First-principles data

Formula, Space group, Case, Theory, Remark, Net spin on the atom (in its Voronoi cell) [electrons]
diamond cubic silicon, "Fd-3m, No. 227", "complex of an Au substitutional and a F interstitial, charge -1, spin 1/2, about Cs symmetry, nucleus: Si with 4 Si at 2.34 to 2.37 Å, 5.93 Å from the atom with the most spin, mean of 2 alike", r²SCAN on HSE06 geometries, sensitive to the k-mesh, 0.031